Computed values

We ran r2SCAN+rVV10 on one Ne atom in non-crystalline MgAl2O4 (at one cell's lowest site, centred 2.49 Å from the nearest atom of the undisturbed glass, closest contact Ne to Mg 2.50 Å, at rest) (remark: a learned potential made the glass) and found that its QTAIM charge of Ne is -0.04 e, its maximum displacement d_max of any glass atom is 0.04 Å and its glass strain energy is 0.01 eV.
When one Ne atom in non-crystalline InGaZnO4 (at one cell's lowest site, centred 2.39 Å from the nearest atom of the undisturbed glass, closest contact Ne to Zn 2.47 Å, at rest) is calculated with r2SCAN+rVV10 (remark: a learned potential made the glass), the QTAIM charge of Ne is -0.06 e, the maximum displacement d_max of any glass atom is 0.19 Å and the glass strain energy is 0.06 eV.
We ran r2SCAN+rVV10 on one Ne atom in amorphous Al3O3N (at one cell's bottleneck, in a ring of 5 Al, 1 N and 4 O atoms, centred 1.8 Å from the nearest atom of the undisturbed glass, closest contact Ne to O 2.22 Å, at the transition state) (remark: a learned potential made the glass; bonds of the glass change) and found that its QTAIM charge of Ne is -0.08 e, its maximum displacement d_max of any glass atom is 1.56 Å, its glass strain energy is 0.98 eV and its residual deformation energy of the host after guest removal is 0.59 eV.
We ran r2SCAN+rVV10 on one Ne atom in amorphous Al2SiO5 (at one cell's bottleneck, in a ring of 3 Al, 3 Si and 6 O atoms, centred 1.65 Å from the nearest atom of the undisturbed glass, closest contact Ne to O 2.29 Å, at the transition state) (remark: a learned potential made the glass; bonds of the glass change) and found that its QTAIM charge of Ne is -0.04 e, its maximum displacement d_max of any glass atom is 0.82 Å, its glass strain energy is 0.41 eV and its residual deformation energy of the host after guest removal is 0.17 eV.